Calculated properties

KRb2BiF6 (R3) by HSE06 (remark: doubtful: it includes the strain energy of another functional's geometry) => ΔH_mix relative to Rb3BiF6 (R3) and K3BiF6 (R3) 0.525 meV per atom